Computed values

Calculations on the reaction Ru(tmm)(CO)3* → Ru(CO)3* + tmm* on Ru(0001) precovered with 3.1 tmm per nm² (1.59 nm² cell, tmm: trimethylenemethane) with r2SCAN+rVV10//rev-vdW-DF2 (remark: the same calculation in rev-vdW-DF2 missed its lab check on clean surfaces' barriers; only an estimate, as no saddle converged) yield a forward activation barrier from the adsorbed reactant of 1.72 eV and an apparent activation barrier, referenced to the gas-phase reactant of 1.15 eV.